Simulation summary

DFT-PBEsol predicts that the band of the rock of SiH2 bonded to Ge and Si (mixed with the rock of SiH3 bonded to Si; one mode per cell) at the reacting site after the step Si2H6(g) → Si2H5* + H* (at two bonded surface atoms (bare Ge and bare Ge)) on otherwise hydrogen-terminated Si(110) surface (1.3 nm² cell) (remark: not checked against measurements; the product may have lower forms; less sure, as it couples to atoms that were held; rough, from few k-points) has an IR band intensity per simulation cell (sum over both field directions parallel to the surface) of 4.2 km/mol. DFT-r2SCAN predicts that barium titanium oxide (P4mm) (tetragonal perovskite structure, in shear on (010) along [100], other stresses relaxed) (remark: this method missed its lab check; in r2SCAN the structure is unstable, or nearly so, even before it's strained; earlier instabilities weren't tested; the crystal gives way abruptly) has a theoretical shear strength at the first true-stress peak of 25.8 GPa.